crystal	space group	functional	result	experiment
ZnAl10O16	R3m	r²SCAN	modulus of rigidity (G) 115 GPa; Young's modulus 292 GPa	-
ZrTeSe	P3m1	r²SCAN+D4	modulus of rigidity (G) 19 GPa; Young's modulus 46 GPa	-
Sc4TiTaMo4C10	R3m	r²SCAN	modulus of rigidity (G) 132 GPa; Young's modulus 339 GPa	-
Zn2SiO4	I-42d	r²SCAN	modulus of rigidity (G) 47 GPa	-
wurtzite CdSe	-	r²SCAN	modulus of rigidity (G) 15 GPa; Young's modulus 41 GPa	shear modulus 15.3 GPa, Young's modulus 41 GPa (polycrystal, 298 K)
HgMo3Se6	P-6m2	r²SCAN+rVV10	modulus of rigidity (G) 26 GPa; Young's modulus 66 GPa	-
Ni2TaBO6	Pnma	r²SCAN+U	modulus of rigidity (G) 95 GPa; Young's modulus 246 GPa	-
MnFe2Rh3	P-3m1	r²SCAN	modulus of rigidity (G) 109 GPa; Young's modulus 277 GPa	-
CaAlZr6N8	P3m1	PBEsol	modulus of rigidity (G) 139 GPa; Young's modulus 348 GPa	-
Cr4AlB4	Immm	PBEsol	modulus of rigidity (G) 211 GPa; Young's modulus 503 GPa	-
Ac4OsCI2	P-3m1	r²SCAN	modulus of rigidity (G) 21 GPa; Young's modulus 54 GPa	-
KInTe2	I4/mcm	r²SCAN+rVV10	modulus of rigidity (G) 14 GPa; Young's modulus 34 GPa	-
YBi6S4	R-3m	r²SCAN	modulus of rigidity (G) 8 GPa; Young's modulus 22 GPa	-
BaCu3S3	Pm-3n	r²SCAN	modulus of rigidity (G) 11 GPa; Young's modulus 31 GPa	-
ErLuH2O2	P-4m2	r²SCAN	modulus of rigidity (G) 86 GPa; Young's modulus 215 GPa	-
Hg2CdZnS4	I-42m	r²SCAN+rVV10	modulus of rigidity (G) 18 GPa; Young's modulus 48 GPa	-